DFT (PBEsol) predicts that the band of the antisymmetric Si-C stretch of CH3 bonded to Si (one mode per cell) at the reacting site after the step O-H* + O-SiMe2(NMe2)* → (O)2SiMe2* + HNMe2 (earlier: SiMe2(NMe2)2 binds at O-H and loses NMe2 as HNMe2) on hydroxylated α-Al<sub>2</sub>O<sub>3</sub>(0001) surface with 15.3 bridging OH groups per nm² (1.4 nm² supercell) (remark: the product may have lower forms) has a mean length of the stretching bonds of 1.883 Å.

r²SCAN+rVV10//rev-vdW-DF2 gives the reaction Ni(CO)* → Ni* + CO* on Ni-terminated δ-Ni2Si(100) (axes b < a < c) precovered with 5.7 CO per nm² (1.05 nm² surface supercell) (remark: the same calculation in rev-vdW-DF2 missed its lab check on clean surfaces' barriers; the surface itself rearranges; no saddle, and the path may rise further) an energy of the proposed path's top above the adsorbed reactant of 0.98 eV.

RPBE gives B migration along the N-terminated Rh(111)/TiN(111) coincidence interface (16:13 coincidence cell, rotation angle 13.9°, TiN strained by -0.4% and -0.4%) (remark: the same calculation in r2SCAN missed its lab check; an idealized interface) a segregation energy from its most stable site in bulk Rh (negative if bound) of -0.17 eV.

HSEsol predicts that Lu at the Hf position paired with Ti at the Hf position (Lu<sub>Hf</sub>–Ti<sub>Hf</sub>) in monoclinic hafnium oxide (lowest-energy configuration for each charge state) (remark: not checked against measurements) has a relaxation volume (charge 0) of -0.4 Å³.

hybrid DFT (HSE06) gives V<sub>C</sub>-mediated In<sub>C</sub> diffusion in diamond (carbon) (path: the lowest for long-range travel, charge -2) (remark: depends on the cell's size; the same calculation in r2SCAN missed its lab check) a lowest principal value of the saddle's elastic dipole less the ground state's orientation average (positive if it expands the crystal) of -24.3 eV, a middle principal value of the saddle's elastic dipole less the ground state's orientation average (positive if it expands the crystal) of 24.3 eV and a highest principal value of the saddle's elastic dipole less the ground state's orientation average (positive if it expands the crystal) of 52.3 eV.

rev-vdW-DF2 on r²SCAN+rVV10 geometries gives one Ca atom on unsupported monolayer 1H-MoS<sub>2</sub> with a 21.8° tilt boundary of pentagon-heptagon pairs, Mo-Mo bonded (remark: not checked against measurements; the saddle is unconfirmed) a barrier to pass through the sheet from where it lands of 5.14 eV.

DFT (r2SCAN) gives an O atom (bonded to 1 Ga and 2 Zn; 3.02 Å from the defect) at interstitial H (charge +1; as a hydroxyl; nearest metals Zn at 2.2 Å, Ga at 2.3 Å, Zn at 2.4 Å, Zn at 2.6 Å and Ga at 2.6 Å) in amorphous Ga-Zn oxide (Ga:Zn = 1:1) (remark: not checked against measurements; a learned potential made the glass; without the cell's charged background, about 0.2 eV higher per unit of positive charge; with the core hole its sign may differ) an initial-state O 1s binding-energy shift (relative to its element's mean in the defect-free film) of -0.19 eV and an initial-state O 1s binding-energy shift (relative to the same atom without the defect) of 0.02 eV.

hybrid DFT (HSE06) predicts that substitutional In paired with a Ge vacancy (In<sub>Ge</sub>–V<sub>Ge</sub>) in α-germanium (at the measured lattice, charge -2, spin 1/2, about C2h symmetry, nucleus: Ge with 4 Ge at 2.44 to 2.46 Å, 2.46 Å from the atom with the most spin, mean of 4 alike) (remark: probably depends on the cell's size; sensitive to the k-mesh) has a net spin on the atom (in its Voronoi cell) of 0.022 electrons, a net s spin on the atom (in its PAW sphere) of 0.001 electrons, a net p spin on the atom (in its PAW sphere) of 0.012 electrons and a net d spin on the atom (in its PAW sphere) of 0.001 electrons.

DFT (r2SCAN) gives an In atom (neighbours O at 2.12, 2.12, 2.50, 2.58 and 2.65 Å; H at 2.02 Å; nearest metal Ga at 3.03 Å; 1.86 Å from the defect) with the most spin in its sphere at an O vacancy holding one H (charge 0; as H on metal; the missing O was bonded to 1 In, 1 Ga and 1 Zn; nearest metals In at 1.9 Å, Ga at 1.9 Å, Zn at 2.3 Å, Ga at 3.5 Å and Ga at 3.7 Å) in amorphous In-Ga-Zn oxide (In:Ga:Zn = 1:4:1) (remark: not checked against measurements; a learned potential made the glass; it may ionize in a larger cell; this method's Ga and In couplings were 30 to 70% too small in two measured radicals; the isotropic part lacks core polarization; this form is never the stable one in HSE06) an isotropic ¹¹⁵In hyperfine coupling of 5587 MHz, a principal ¹¹⁵In hyperfine value (smallest in size) of 5555 MHz, a principal ¹¹⁵In hyperfine value (middle in size) of 5557 MHz and a principal ¹¹⁵In hyperfine value (largest in size) of 5649 MHz.

PBEsol on r²SCAN+rVV10 geometries predicts that a vacuum-separated ZrO<sub>2</sub> (001) slab containing 6 cation layers and constructed from the monoclinic structure (space group P21/c) (bare 2×1 supercell of 54 Å² with 1 Ce substituting for Zr, dopants at mid-film) (remark: not checked against measurements) has a solution energy (taking up fluorite CeO2 and giving off monoclinic ZrO2) of 0.534 eV per Ce and a magnitude of the change on doping in the vacuum-level step of 0.07 eV.

rev-vdW-DF2 gives the dissociation of adsorbed CO<sub>2</sub> into adsorbed CO and adsorbed O on the Al-terminated (100) surface of RuAl precovered with 11.2 CO per nm² (1.07 nm² surface supercell) (remark: this method missed its lab check on clean surfaces' barriers; an adsorbed state may be short-lived; the layer rearranges into a higher form than its reference, and a lower one may exist) an activation barrier from the adsorbed reactant of 0.96 eV.

PBEsol on rescaled r²SCAN geometries gives a free-standing 3.03 nm thick (111) film of OsAl in Pm-3m (35 atomic layers, both faces Al-terminated, 300 K, current along [10-1]) (remark: not checked against measurements) a ballistic conductance per width (Fermi level shifted by -0.2 eV) of 36.7 G₀/nm, a ballistic conductance per width (Fermi level shifted by -0.1 eV) of 36.8 G₀/nm, a ballistic conductance per width (Fermi level shifted by +0.1 eV) of 31.2 G₀/nm and a ballistic conductance per width (Fermi level shifted by +0.2 eV) of 30.3 G₀/nm.

r²SCAN+rVV10 predicts that a free-standing (-111) film of 6 cation layers cut from monoclinic (P21/c) ZrO2 (bare, doped with 1 La for Zr and 1 F for O per 44 Å² cell, dopants in the second cation layer) (remark: not checked against measurements) has a solution energy (taking up hexagonal La2O3 and HF and giving off monoclinic ZrO2 and H2O) of -0.089 eV per La and a change on doping in the vacuum-level step (face near the dopants minus far face) of 0.49 eV.

r²SCAN molecular dynamics predicts that one impact of a neutral 25 eV Xe atom on Si(100)-(2×1), with one H on each dimer atom (incident along the normal, on a line that passes 1.92 Å from Si 1.2 Å below the top and 0.14 Å from Si 2.5 Å below the top, slab at 0 K, depths below the host's highest atom, negative above it) (remark: one trajectory, not a mean) has a depth of the projectile (at 1.3 fs) of -3.42 Å, a depth of the projectile (at 11.6 fs) of -2.80 Å, a depth of the projectile (at 22.3 fs) of -2.15 Å, a depth of the projectile (at 33.1 fs) of -1.50 Å, a depth of the projectile (at 44.1 fs) of -0.85 Å and a depth of the projectile (at 55.1 fs) of -0.23 Å.

transition-state theory on r²SCAN+rVV10 gives a Zn adatom on Al(110) (remark: this method missed its lab check on barriers) a rate per path of hopping in the second easiest direction (25 °C) of 0.54 s⁻¹, a rate per path of hopping in the second easiest direction (100 °C) of 200 s⁻¹, a rate per path of hopping in the second easiest direction (250 °C) of 180000 s⁻¹ and a rate per path of hopping in the second easiest direction (400 °C) of 7.5e+06 s⁻¹.

r²SCAN on HSE06 geometries gives Mg at the Si position paired with N at the C position (Mg<sub>Si</sub>–N<sub>C</sub>) in 4H-silicon carbide in P6<sub>3</sub>mc (4H, q = +1, S = 1, C(h) and Si(k) sites, approx. Cs point group) (remark: such values missed their lab check; not corrected for spin contamination) a zero-field splitting D (spin-spin part only) of 1409 MHz and a size of the zero-field splitting E (spin-spin part only) of 173 MHz.

LC-ωPBE-D3(BJ)/SMD//B3LYP-D4 gives the aqueous cleavage of the Si-Si bond of SiF-Si at a corner of a ten-atom cage cut from silicon and capped with H, as on a (111) face (a cluster model of silicon) by water (helped by NH3) (3 additional explicit water molecules, 1 M etchant, associative mechanism) (remark: this method missed its lab check) a Gibbs energy of the reactant complex relative to the separated reactants (25 °C) of 30.4 kJ/mol, a Gibbs energy of the first transition state relative to the separated reactants (Si-O forms and H transfer, 25 °C) of 51.2 kJ/mol, a Gibbs energy of the first intermediate relative to the separated reactants (adduct, 25 °C) of 25.3 kJ/mol, a Gibbs energy of the second intermediate relative to the separated reactants (with the bond broken and a new group on the center, 25 °C) of 41.5 kJ/mol, a Gibbs energy of the third transition state relative to the separated reactants (H transfer, 25 °C) of 62.8 kJ/mol and a Gibbs energy of the product complex relative to the separated reactants (25 °C) of -54.3 kJ/mol.

r²SCAN+rVV10 predicts that the band of the antisymmetric Al-N stretch of NH bonded to three Al (one mode per cell) at the reacting site before the step N-H* + MoO2Cl2 → N-MoO2Cl* + HCl on (10-10) face of AlN whose topmost Al atoms each carry one NH<sub>2</sub> and whose topmost N atoms each carry one H (0.9 nm² supercell) (remark: less sure, as it couples to atoms that were held) has a harmonic wavenumber of 665 cm-1.

PBEsol on r²SCAN geometries predicts that an added Li atom in a-Cu<sub>50</sub>Zr<sub>50</sub> (relaxed from the largest voids, site-averaged) (remark: not checked against measurements; a learned potential made the glass) has a solution energy (against bulk Li) of 0.74 eV and a solution energy at the easiest hop's saddle (against bulk Li) of 1.41 eV.

r²SCAN ΔSCF on r²SCAN+rVV10 geometries gives a C atom (in C8H22N2Si; bonded to 3 H and C; C-C 1.52 Å; one of 5 alike) of reacted SiH2(NHtBu)2 (turned into C8H23N2Si (with H from the slab, on Ru)) on Ru(0001) with 1 ML of H in fcc sites (adsorbed at a surface density of 0.63 × 10¹⁴ per cm²) (remark: its lab check passed, but had no case like this; other products may be lower; the hole is probably overscreened in this small cell) a core-level C 1s binding energy (from the Fermi level, calibrated to one measured line) of 285.35 eV.

DFT (r2SCAN) gives Y at the Hf position paired with the H interstitial (Y<sub>Hf</sub>–H<sub>i</sub>) in ordered Hf<sub>0.5</sub>Zr<sub>0.5</sub>O<sub>2</sub> in Pc (polar orthorhombic phase, Hf and Zr in alternate (001) planes, charge -2, atom: Y with 7 O at 2.23 to 2.43 Å and 1 H at 2.38 Å, part of the defect) a Bader charge of Y (ground state) of 2.23 e.

hybrid DFT (HSE06) gives N at the O position paired with Zr at the Sc position (N<sub>O</sub>–Zr<sub>Sc</sub>) in cubic scandium oxide in Ia-3 (lowest-energy configuration for each charge state) (remark: not checked against measurements) a transition level above valence band (+1/0) of 1.65 eV, a pressure coefficient of the transition level's height above the valence band (+1/0) of -4 meV/GPa and a pressure coefficient of the transition level's depth below the conduction band (+1/0) of 12 meV/GPa.

r²SCAN+rVV10//rev-vdW-DF2 predicts that AlH<sub>3</sub>Cl on Al/Cu-terminated θ-CuAl<sub>2</sub>(101) (remark: the same calculation in rev-vdW-DF2 missed its lab check; some starts fell apart, so it may be short-lived) has a formation energy (against Al(s), HCl(g) and H2(g)) of -1.78 eV.

DLPNO-CCSD(T)/CBS//B3LYP-D4 plus ωB97M-V/SMD solvation predicts that the aqueous cleavage of the Si-C bond of SiF3-C≡CH (a cluster model of a low-k film, as made or after a plasma) by OH⁻ (3 additional explicit water molecules, 1 M etchant, associative mechanism) (remark: this method missed its lab check) has a Gibbs energy barrier at 25 °C (largest rise from the reactants or any minimum reached first) of 86.0 kJ/mol and a log10 of the Eyring rate per bond in s⁻¹ (25 °C, 1 mol/L of etchant) of -2.3.